Simulation summary

ordered Zr0.75Ti0.25AgIn [P-43m] was studied in r²SCAN (remark: doubtful: the gap is so narrow that the bands may be crossed or inverted), where its calculated band gap equals 0.12 eV. V3Cu [Cmmm] (at 20 GPa) was studied in HSEsol, where its calculated band gap equals 0.00 eV. LaYCoNiSe6 [R3] was studied in r²SCAN, where its calculated band gap equals 0.00 eV. Within DD-PBE0, ordered Ge0.2Si0.8 [I-4m2] (at 1 GPa) is found to have a calculated band gap of 0.89 eV. Experimentally, Ge0.2Si0.8 (alloy, amorphous) has an optical gap of 1.62 eV (film, hydrogenated (a-Si1-xGex:H), glow discharge). Sc3AlO [Pm-3m] (on the lattice of Sc3GaO) was studied in r²SCAN, where its calculated band gap equals 0.00 eV. Within HSE, Cd2OSe [Fdd2] is found to have a calculated band gap of 0.83 eV. Within TASK, CaGa2O4 (calcium gallate) [Fd-3m] is found to have a calculated band gap of 4.55 eV. Within HSE, Cd2HfO4 [C2/m] (+2.25% biaxial strain in the (001) plane) is found to have a calculated band gap of 3.14 eV.